Computed values

crystal & space group & system & functional & electronic density of states near the Fermi level (within about 0.4 eV) [states/eV per atom] \\
\hline
NbTaO$_{3}$ & Cm & - & LDA & 0.231 \\
SnCuPF & P4/mmm & neutral Cu vacancy, 32-atom cell & PBEsol & 0.170 \\